At the DFT-r2SCAN level, single-layer α-In2Se3 (at +1% biaxial strain, in a form that is polar, but stacked as AbBaC, on the polar form's lattice) (remark: not checked against measurements) shows a ΔE relative to the polar phase of 5.21 meV per 5-atom cell.
According to DFT-PBEsol, a Ga2Se3 monolayer in the α-In2Se3 structural family (at +4% biaxial strain, in a form that is polar, but stacked as AbBaC, on the polar form's lattice) (remark: not checked against measurements) has a ΔE relative to the polar phase of 3.77 meV per 5-atom cell.
According to DFT (LDA), a Ga2S3 monolayer in the α-In2Se3 structural family (in a form with sixfold metals and the middle anion centred (AbCaB), on its own relaxed lattice) (remark: not checked against measurements) has a ΔE relative to the polar phase of 282.20 meV per 5-atom cell.
At the r²SCAN+rVV10 level, an In2S3 monolayer in the α-In2Se3 structural family (at -2% biaxial strain, in a form with sixfold metals and the middle anion moved towards a lower metal, on the polar form's lattice) (remark: not checked against measurements) shows a ΔE relative to the polar phase of -84.55 meV per 5-atom cell.